Calculated properties

Task: estimate the ωB97M-V//ωB97X-D3(BJ) result for the gas-phase dissociative electron attachment e⁻ + TeMe(OSiMe3) → TeMe + OSiMe3⁻ (remark: not checked against measurements).
Answer: thermochemical threshold at 0 K -0.17 eV

Q: What does rev-vdW-DF2 give for SiI adsorbed on the mixed nickel/silicon-terminated (111) face of NiSi already covered with 13.0 oxygen atoms per square nanometer (slab cell with a surface area of 1.16 nm²) (remark: the surface itself rearranges; the layer rearranges into a lower form than its reference; an adsorbed state may be short-lived; the layer has a lower arrangement that the search missed; may include a further rebuilding of the surface)?
A: The sum of net atomic Bader charges over the adsorbate is 0.46 e, the adsorption-induced work function change is 0.00 eV and the highest harmonic vibrational frequency of the adsorbate is 407 cm^-1.

Task: estimate the BEEF-vdW on rev-vdW-DF2 geometries result for an ordered monolayer of the thiol C11H25NS (R-SH → RS* + H*, R = 11-aminoundecyl, H* on a surface anion) on unmodified AlN (10-10) surface (remark: not checked against measurements; a small difference, which magnifies errors).
Answer: ΔE per added molecule (2.59 → 3.24 molecules/nm², ΔE < 0 favorable) -3.5 eV and ΔE per added molecule (3.24 → 4.32 molecules/nm², ΔE < 0 favorable) -3.5 eV

Task: estimate the rev-vdW-DF2 result for CH2CH adsorbed on Al-terminated NiAl(100).
Answer: smallest bond length between C of the adsorbate and Al of the surface 2.03 angstrom, largest C-H bond length inside the adsorbate 1.13 angstrom and C–C bond length in the adsorbate 1.54 angstrom

Q: What does harmonic transition-state theory on RPBE//rev-vdW-DF2 give for the reaction Al(C2H5)2Cl* → Al(C2H5)2* + Cl* on Al/Cu-terminated η2-CuAl(001) (axes b < c < a)?
A: The log10 of the rate constant of the forward reaction in s⁻¹ at 200 °C is 7.2, the log10 of the rate constant of the forward reaction in s⁻¹ at 300 °C is 8.2, the log10 of the rate constant of the forward reaction in s⁻¹ at 400 °C is 8.9, the base-10 logarithm of the per-site reverse rate constant in s⁻¹ at 300 °C and unit coverages is 8.9 and the log10 of the reactive sticking probability at 300 °C is -4.0.

Task: estimate the r2SCAN result for Br trapped at a vacancy of Pt in PtAl2 (Fm-3m) (remark: not checked against measurements; the lowest interstitial has a host atom off its site, which may take a high barrier to reach; in the undisturbed crystal it would dissolve less, bind to vacancies much more strongly and perhaps move faster).
Answer: log10 of the vacancy-to-host-atom ratio at which half of the bromine is trapped at 100 °C -32.7, log10 of the vacancy-to-host-atom ratio at which half of the bromine is trapped at 400 °C -18.1 and log10 of the vacancy-to-host-atom ratio at which half of the bromine is trapped at 800 °C -11.3

Task: estimate the PBEsol on HSE06 geometries result for Ni on Zn's site in wurtzite ZnO (P63mc) (charge 0, spin 1, about Cs symmetry).
Answer: combined contribution of all nickel atoms to the net spin magnetisation 1.67 electrons, combined contribution of all oxygen atoms to the net spin magnetisation 0.46 electrons and combined contribution of all zinc atoms to the net spin magnetisation -0.13 electrons

Task: estimate the HSE06 at r²SCAN's lattice result for As on N's site next to B on Ga's site in wurtzite GaN (P63mc) (charge +4, C1 symmetry, local vibrational mode: the 3rd highest of 5 found about its light atoms, mostly of atoms other than the defect's B) (remark: further local modes may be missing; may lie within the host's longitudinal optical band).
Answer: harmonic wavenumber ν̃ 761 cm^-1

Task: estimate the B3LYP-D4/C-PCM result for the second transition state in the aqueous cleavage of the Si-N bond of Si(CH2SiH3)(OH)2-NHSiH3 (a cluster model of SiCN) by HF with HCl (3 further explicit waters, etchant at 1 mol/L, its parts already together, associative path; at this point: Si-N breaks).
Answer: Si–N distance to the leaving group 2.542 angstrom and imaginary-mode frequency ν_i (magnitude) 105 cm^-1

Q: What does ωB97M-V//ωB97X-D3(BJ) give for the gas-phase dissociative ionization e⁻ + TiCl3(hmds) → TiCl3⁺ + hmds + 2 e⁻ (hmds: bis(trimethylsilyl)amido) (remark: not checked against measurements)?
A: The thermochemical threshold at 0 K is 12.74 eV.

Task: estimate the binary-encounter-Bethe (BEB) theory on G0W0 levels//ωB97X-D3(BJ) result for gaseous TaO (name: tantalum monoxide) (remark: not checked against measurements).
Answer: electron-impact ionization rate constant (Maxwellian EEDF, T_e = 2 eV) 8.6e-16 m³/s, electron-impact ionization rate constant (Maxwellian EEDF, T_e = 3 eV) 4.5e-15 m³/s, electron-impact ionization rate constant (Maxwellian EEDF, T_e = 5 eV) 2e-14 m³/s and electron-impact ionization rate constant (Maxwellian EEDF, T_e = 10 eV) 7.4e-14 m³/s

Q: What does RPBE on rescaled r²SCAN geometries give for an excess carbon atom in a-Ta50Si20N30 (in one cell, at the highest saddle of the easiest endless path, with nearby atoms Si 1.91, Ta 2.11, Ta 2.15, Ta 2.33, Ta 2.53 Å away, without zero-point energy) (remark: not checked against measurements; a cell of the glass isn't fully settled; the settled glass's own saddles weren't calculated, which makes the barrier unsure; for H in metallic glasses such barriers are mostly above the measured ones; a learned potential made the glass)?
A: The permeation barrier per C atom with respect to diamond is 2.18 eV.

Q: What does rev-vdW-DF2 give for RuSi(110) (CsCl type) with mixed Ru/Si termination and subsurface interstitial F (F coverage of 1.4 atoms/nm², most favorable site at most 2.15 Å beneath the surface) (remark: a host atom moved far off its site; metastable, as a structure with a displaced host atom lies lower)?
A: The vertical position of F above the clean surface's outermost atoms is -2.15 angstrom, the F–Si nearest-neighbour distance is 1.64 angstrom and the net Bader charge of F is -0.90 e.

Task: estimate the harmonic transition-state theory on optB88-vdW//rev-vdW-DF2 result for H loss from adsorbed AlH(CH3)2 to give Al(CH3)2* and H* on the Al/Sc termination of Al3Sc(111) in the presence of preadsorbed Sc (10.3 atoms nm⁻²) (slab cell with a surface area of 1.16 nm²) (remark: the same calculation in rev-vdW-DF2 missed its lab check on clean surfaces' barriers; the program warned about an electronic state).
Answer: base-10 logarithm of the per-site reverse rate constant in s⁻¹ at 300 °C and unit coverages 8.2

Task: estimate the rev-vdW-DF2 result for an ordered monolayer of the phosphonic acid C4H11O3P (R-PO(OH)2 → RPO3H* + H*, R = butyl, H* on a surface anion) on clean monoclinic ZrO2(001) (remark: this kind of calculation missed its lab check; at one density or more, protons moved, so the layer isn't quite the equation's product; at one density or more, includes a rearrangement of the surface).
Answer: optimal packing density in terms of energy per molecule, comparing 2.48 and 3.73 2.48 molecules/nm²

Task: estimate the r2SCAN result for Co-for-Si substitution at the commensurate tetragonal MoSi2(110)/β-Si3N4(0001) interface (area per solute 0.53 nm², supercell with 3:1 surface cells, rotation angle 29.9°, in-plane strains in Si3N4 of 3.1% and 2.8%) (remark: this method missed its lab check; an idealized interface, with no sites tried inside the Si3N4; the fracture surfaces are metastable; includes a transfer of charge that parted faces wouldn't have).
Answer: solute-induced change in the work of separation per solute atom in the Rice-Wang model, solute on the Si3N4 side after fracture (negative = embrittling) 0.63 eV and change in interfacial work of separation ΔW_sep per area, solute on the Si3N4 side after fracture 0.19 J/m2

Task: estimate the PBEsol ΔSCF on HSE06 geometries result for a Ga atom (bonded to 3 N at 1.93 Å; 2.0 Å from the defect's centre; 6.2 Å into the GaN from the interface at the Ga face (0001) of GaN) at an N vacancy (charge +1; 6.2 Å into the GaN from the interface at the N face (000-1) of GaN) in a stack of pseudomorphic Al0.25Ga0.75N on GaN(0001) (remark: atoms' shifts narrowly missed their lab check; one small model of the interface; the alloy is an ordered stand-in).
Answer: ΔBE (Ga 2p, same atom, with defect minus without) 0.52 eV, initial-state Ga 2p binding energy shift relative to the same atom in the defect-free structure 0.90 eV and contribution of final-state screening to the gallium 2p XPS shift compared with the same atom without the defect -0.38 eV

Task: estimate the DD-RSH-CAM result for the point defect Te_Se in monoclinic arsenic(III) selenide (#14) (site 4e (2 × As, mean bond length 2.45 Å)) (remark: this charge state isn't settled).
Answer: nearest-neighbor Te-Se distance (charge state +2) 2.59 angstrom, off-center displacement of Te (charge state +2) 0.72 angstrom, nearest-neighbor Te-As distance (charge state +1) 2.65 angstrom, off-center displacement of Te (charge state +1) 0.30 angstrom, nearest-neighbor Te-As distance (charge state 0) 2.63 angstrom and off-center displacement of Te (charge state 0) 0.22 angstrom

Q: What does r2SCAN give for an O atom (bonded to 3 In and 1 Zn; 2.94 Å from the defect) at an O vacancy (charge +2; the missing O was bonded to 3 In and 1 Zn; nearest metals Zn at 2.2 Å, In at 2.4 Å, In at 2.5 Å, In at 2.6 Å and In at 3.0 Å) in amorphous multicomponent oxide with In, Ga and Zn cations in a mole ratio of 5:1:3 (remark: not checked against measurements; a learned potential made the glass; without the cell's charged background, about 0.2 eV higher per unit of positive charge; with the core hole its sign may differ)?
A: The initial-state ΔBE(O 1s) vs. the O mean in the defect-free film is 0.08 eV and the ΔE_B(O 1s, initial state) with respect to the same site in the defect-free cell is 0.15 eV.

Q: What does r2SCAN give for a self-supporting film (orientation (100), thickness 0.56 nm) of palladium monosilicide (#62) (conduction along [010] at 300 K, partitioned by atomic-sphere projection weights, slab of 8 atomic layers cleaved to leave Si 0.97 Å above the underlying Pd plane on each face)?
A: The fraction of the ballistic conductance carried by layer 1 from the top (Si) is 8.2 %, the fraction of the ballistic conductance carried by layer 2 from the top (Pd) is 17.2 %, the fraction of the ballistic conductance carried by layer 3 from the top (Pd) is 17.6 % and the fraction of the ballistic conductance carried by layer 4 from the top (Si) is 7.0 %.

Q: What does HSE06 give for interstitial-type O defect near the boundary of non-crystalline ZrO2 on non-crystalline Al2O3 (amorphous ZrO2 layer, 5.3 Å away from interface 1, bonded to 3 zirconium atom(s) when the charge is +2 and 3 when it is -2) (remark: one site in one model; its depth differs with its charge; this method missed its lab check)?
A: The A_iso(17O) of the atom with the highest spin population, q = +1 is -55.6 MHz.

Q: What does r²SCAN on r²SCAN+rVV10 geometries give for the adsorbed product of the step NH3 → NH2* + H* (NH3 dissociates at a bond to H) on pristine Ta(110) (areal coverage of 0.81 per square nanometer) (remark: the product may have lower forms)?
A: The work function of the adsorbate-covered surface is 4.49 eV.

Q: What does HSE06 ΔSCF on r²SCAN+rVV10 geometries give for a C atom (in C12H33HfN4; bonded to 3 H and N; C-N 1.48 Å) of reacted Hf(NEtMe)4 (turned into C12H33HfN4 (with H from the slab, on O)) on (0001) face of beta-Si3N4 bearing 6.0 OH and 6.0 NH species per square nanometre (areal coverage of 0.67 per square nanometer) (remark: not checked against measurements; the surface is metastable, as it has a lower form; other products may be lower)?
A: The C 1s core-level shift (CLS) vs. C bonded to 3 H and N in gas-phase TEMAH, averaged over 4 such atoms is 0.92 eV.

Q: What does r²SCAN ΔSCF on r²SCAN+rVV10 geometries give for a C atom (in C7H13N2Ti; bonded to 3 H and N; one of 2 alike) of the adsorbed product of the step N-Ti(C5H5)(NMe2)2* + NH3 → N-Ti(C5H5)(NH2)(NMe2)* + HNMe2 (earlier: TiCp(NMe2)3 binds at N-H and loses NMe2 as HNMe2) on TiN(111) with a complete NH monolayer at the would-be N positions (areal coverage of 1.08 per square nanometer) (remark: its lab check passed, but had no case like this; an idealized termination; the product may have lower forms; the hole is probably overscreened in this small cell)?
A: The C 1s BE (vs. E_F, one-point calibration to experiment) is 286.49 eV.